gas-phase reaction Mo(NtBu)2(NMe2)2 + H2 → Mo(NtBu)2H(NMe2) + HNMe2 | transition-state theory on ωB97M(2)//PBE0-D3(BJ) (remark: not checked against measurements) | log10 of the pseudo-first-order rate coefficient (s⁻¹) at 200 °C under 100 Pa of the co-reactant: -9.8 | log10 of the pseudo-first-order rate coefficient (s⁻¹) at 300 °C under 100 Pa of the co-reactant: -7.5 | log10 of the pseudo-first-order rate coefficient (s⁻¹) at 400 °C under 100 Pa of the co-reactant: -5.8
methylated amorphous SiO₂ as a model for SiOCH, with 2.8 Si–CH₃ nm⁻² and 1.4 OH nm⁻², hexafluoroacetylacetone (enol) adsorbed, in-plane cell area 1.45 nm², pressure of the gas 10 Pa | transition-state theory on rev-vdW-DF2//r²SCAN+rVV10 (remark: not checked against measurements; one patch of a glass that a learned potential made; the slab may have a lower form) | log10 of the equilibrium fractional coverage of the molecular (non-dissociated) precursor state at 250 °C, ignoring its reactions: -8.0
dipolar dissociation (DD) channel e⁻ + ClNO → Cl⁻ + [NO]⁺ + e⁻ (gas phase) | ωB97M-V//ωB97X-D3(BJ) (remark: not checked against measurements) | 0 K thermochemical limit for the reaction: 7.30 eV
In₂O₃ in the amorphous state, O atom (bonded to 3 In; 2.00 Å from the defect) at an O vacancy (charge +2; the missing O was bonded to 4 In; nearest metals In at 2.2 Å, In at 2.4 Å, In at 2.4 Å, In at 2.7 Å and In at 4.0 Å) | r²SCAN (remark: not checked against measurements; a learned potential made the glass; without the cell's charged background, about 0.2 eV higher per unit of positive charge; with the core hole its sign may differ) | O 1s XPS binding energy shift (initial-state approximation) referenced to the mean of all O sites in the defect-free film: 0.29 eV | initial-state O 1s core-level shift (CLS) from the same atom's binding energy in the pristine structure: 0.49 eV
amorphous In-Ga-Zn oxide (In:Ga:Zn = 1:1:4), Zn atom (bonded to 5 O; 3.07 Å from the defect) at an O vacancy (charge +2; the missing O was bonded to 1 In and 3 Zn; nearest metals Zn at 2.4 Å, Zn at 2.4 Å, Zn at 2.4 Å, In at 2.6 Å and Zn at 3.1 Å) | LAK on r²SCAN geometries (remark: such values missed their lab check; a learned potential made the glass; includes a lasting rearrangement of the glass) | ⁶⁷Zn quadrupole coupling constant (C_Q): 23.8 MHz
bare anatase TiO2(101), etch step *TiF + HF(g) → *TiF-F + H (on 1 O) (HF splitting its H-F bond; once the site has reacted with 1 HF), 1.16 nm² cell | transition-state theory on HSE06-D3(BJ)//r²SCAN+rVV10 (remark: not checked against measurements) | log10 of the rate of passing over the activation barrier in s⁻¹ per available site, gas reactant at 1 Torr, 250 °C: -2.1 | log10 of the rate of passing over the activation barrier in s⁻¹ per available site, gas reactant at 1 Torr, 600 °C: -0.2 | common logarithm of the elementary-step rate constant in s⁻¹ at 25 °C, referenced to the adsorbed state: -6.1 | common logarithm of the elementary-step rate constant in s⁻¹ at 250 °C, referenced to the adsorbed state: 2.1 | common logarithm of the elementary-step rate constant in s⁻¹ at 600 °C, referenced to the adsorbed state: 6.5
Al substituting for Ni at the Σ3 (111)[1-10] symmetric tilt grain boundary in CsCl-type NiAl, 1.76 solute atoms per nm² | r²SCAN | shortest Al–Ni interatomic distance: 2.26 Å | minimum Al–Al separation: 2.57 Å | dilation normal to the GB plane relative to the clean GB: 0.08 Å
intermediate in the aqueous cleavage of the Si-O bond of Si(OH)F2-OSiH3 (a cluster model of SiO2) by HF with HCl, 3 further explicit waters, etchant at 1 mol/L, its parts already together, associative path; at this point: adduct | ωB97M-V/SMD//B3LYP-D4 | Si(central)–O(leaving) Wiberg index: 0.64 | IAO-derived charge of the silicon center: 2.01 e | partial charge on the leaving oxygen from intrinsic atomic orbital analysis: -0.99 e
Si–O scission (cluster: Si(CH₃)₂F-OSiH₃, model for: low-k OSG, etchant: HF, solvent: water), associative pathway, 3 additional explicit waters, etchant concentration 1 mol/L | ωB97M-V/C-PCM//B3LYP-D4 (remark: this method missed its lab check) | Gibbs free energy of association of the separated reactants into the reactant complex at 25 °C: 36.2 kJ mol⁻¹ | ΔG‡(TS1) relative to separated reactants (Si–F formation + 2 H transfers, 25 °C): 77.9 kJ mol⁻¹ | free energy of the adduct intermediate relative to the isolated reactants at 25 °C: 78.2 kJ mol⁻¹ | ΔG(separated reactants → TS2) for Si–O bond cleavage with transfer of hydrogen at 25 °C: 78.1 kJ mol⁻¹ | Gibbs free energy of the product complex relative to the separated reactants at 25 °C: 26.4 kJ mol⁻¹
SiH3N(CH3)2 adsorbed on Si-terminated HfSi(210) (axes b < c < a) | rev-vdW-DF2 (remark: this method missed its lab check on binding energies) | ΔG_ads (harmonic approximation, 200 °C, 10 Pa): -0.35 eV | ΔG_ads (harmonic approximation, 300 °C, 10 Pa): -0.05 eV | ΔG_ads (harmonic approximation, 400 °C, 10 Pa): 0.24 eV
C-substituted HfO₂ (monoclinic, P21/c) with a C cation fraction of 12.5%, zero pressure, one Hf₂₈C₄O₆₄ SQS | r²SCAN+rVV10 (remark: not checked against measurements) | B_VRH: 171 GPa | isotropic aggregate shear modulus, (G_V + G_R)/2: 77 GPa
Al(CH3CH(CH2)CH3)Cl2 adsorbed on Al-terminated RuAl(100) | RPBE//rev-vdW-DF2 (remark: the same calculation in rev-vdW-DF2 missed its lab check on binding energies) | ΔG_ads (harmonic approximation, 200 °C, 10 Pa): 0.23 eV | ΔG_ads (harmonic approximation, 300 °C, 10 Pa): 0.52 eV | ΔG_ads (harmonic approximation, 400 °C, 10 Pa): 0.81 eV
polar orthorhombic (Pca21) ZrO2 with Al on 6.25% of the cation sites, compensating vacancies on 1.56% of the O sites and uncompensated vacancies on 1.56% of the O sites, stress-free, one quasi-random Zr30Al2O62 cell, uniform polarization reversal with oxygen crossing the cation planes, through Pbcm | r²SCAN (remark: not checked against measurements) | ferroelectric switching energy barrier: 139.6 meV per formula unit | end-point energy difference of the switching path (final minus initial) at fixed dopant arrangement: 32.9 meV per formula unit | half of the polarisation reversal 2P_s along the c-axis: 73.6 μC/cm²
gas-phase reaction SiCl(CH₃)₃ + SiH₃N(CH₃)₂ → Si(CH₃)₃(N(CH₃)₂) + SiH₃Cl | transition-state theory with Eckart tunneling on PW6B95-D3(BJ)//ωB97X-D3(BJ) (remark: not checked against measurements) | log10 of the high-pressure-limit rate constant (cm³ molecule⁻¹ s⁻¹) at 100 °C: -32.4 | log10 of the high-pressure-limit rate constant (cm³ molecule⁻¹ s⁻¹) at 200 °C: -29.1 | log10 of the high-pressure-limit rate constant (cm³ molecule⁻¹ s⁻¹) at 300 °C: -26.9 | log10 of the high-pressure-limit rate constant (cm³ molecule⁻¹ s⁻¹) at 400 °C: -25.3
4-atom Cu cluster on bare β-Mo₂N(001), no chemical reaction with the support | RPBE (remark: the same calculation in r2SCAN+rVV10 missed its lab check; the heaped form may be barely stable, or a saddle) | energy of the heaped or upright form less the flat-lying form: 1.36 eV
an O vacancy in amorphous InGaZnO4 of low density (4.75 g/cm³), 168-atom sample no. 5 | r²SCAN + transition-state theory (remark: a learned potential made the glass; not checked against measurements; corrected for the glass's own relaxation) | E_a from an Arrhenius fit of the defect diffusivity over 100–400 °C, charge state +2: 1.21 eV | log10 of the frequency factor D_0 for diffusion in cm²/s, charge +2, 100–400 °C: -1.9
isolated Ag⁰–Te⁰ atom pair, most stable electronic state found within the spin-unrestricted approach | scalar-relativistic r²SCAN | net number of unpaired electrons at 1.4 Å: 1 | net number of unpaired electrons at 1.5 Å: 1 | net number of unpaired electrons at 1.6 Å: 1 | net number of unpaired electrons at 1.8 Å: 1 | net number of unpaired electrons at 2 Å: 1 | net number of unpaired electrons at 2.2 Å: 1
WC (P6̄m2, hexagonal), WC-type crystal, [101̄0] tensile test, cell otherwise free to relax | PBEsol (remark: the same calculation in r2SCAN missed its lab check) | ideal tensile strength σ_ideal at the first Cauchy stress maximum: 79.3 GPa
an O vacancy with added NH near the interface of amorphous Al2O3 on amorphous InGaZnO4, 0.2 Å into the amorphous InGaZnO4 from interface 1 | r²SCAN (remark: one site in one model; a lower structure may be missing; the passivant doesn't stay bonded at the defect; includes a wider rearrangement of the stack; not checked against measurements) | binding energy with respect to a gas-phase NH radical (positive when bound) for E_F at the valence band edge of amorphous InGaZnO₄: 4.12 eV
interstitial molecular N₂ in amorphous In-Ga-Zn-O with In:Ga:Zn of 1:4:1, defect charge 0, in molecular form as N₂, without metal–nitrogen bonding | r²SCAN (remark: a learned potential made the glass) | d(N–N): 1.096 Å | highest harmonic frequency from a partial Hessian of the defect atoms only: 2362 cm^-1 | mean Bader atomic charge Q_B of the specified N atoms: -0.05 e
interstitial H in non-crystalline Ga-Zn oxide of metal ratio Ga:Zn = 1:2, mean of the values at the individual sites | DD-PBE0 (remark: a learned potential made the glass; not checked against measurements; in r2SCAN it would probably ionise first at some sites; a larger cell would probably lower r2SCAN's barrier at some sites) | smallest single-jump barrier for metal-bonded H to form a hydroxyl group, charge state -1: 1.40 eV
a-InGaZnO (In:Ga:Zn = 4:1:1), O atom (bonded to 2 In and 1 Ga; 3.42 Å from the defect) at an O vacancy (charge 0; the missing O was bonded to 2 In and 2 Ga; nearest metals Ga at 1.5 Å, Ga at 1.7 Å, In at 2.3 Å, In at 2.4 Å and Ga at 3.4 Å) | r²SCAN (remark: such values missed their lab check; a learned potential made the glass; the structure isn't a minimum in HSE06) | NQCC C_Q for ¹⁷O: 3.91 MHz | EFG asymmetry parameter η: 0.28
the reaction CH2CCCHCHCH* + O* → CH2CCCHCHC* + OH* on Rh(211) | harmonic transition-state theory on optB88-vdW//rev-vdW-DF2 (remark: the same calculation in rev-vdW-DF2 missed its lab check on barriers) | log10 of the site-normalized forward rate constant in s⁻¹ at unit coverages, 200 °C: 0.6 | log10 of the site-normalized forward rate constant in s⁻¹ at unit coverages, 300 °C: 2.7 | log10 of the site-normalized forward rate constant in s⁻¹ at unit coverages, 400 °C: 4.2 | log10(k_rev/s⁻¹) at 300 °C, per site at unit coverages: -0.5
ferroelectric Pca2_1 Hf₀.₅Zr₀.₅O₂(001) film sandwiched between Mo(110) electrodes under short-circuit conditions, up-polarized monodomain film of 8 cation planes, chemically ordered, abrupt contacts, mismatch taken up by straining the bcc Mo, cubic fluorite as the zero of P, top contact with a complete La layer replacing the outermost cations and 1/2 O missing per cation replaced | r²SCAN+rVV10 (remark: not checked against measurements) | change in electron barrier height at the top interface relative to the stoichiometric interface: 0.07 eV